Simulation summary

| Formula | Symmetry | Case | Method | Remark | Result |
|---|---|---|---|---|---|
| Co8Ta3Ti | P3m1, no. 156 | +1.5% axial strain in the [0001] direction | PBE | - | calculated VBM–CBM gap 0.00 eV |
| VNbSe4 | Cmmm, no. 65 | - | MACE-MPA-0 (machine-learned potential) | not the ground state | V/N 22.6 A^3/atom |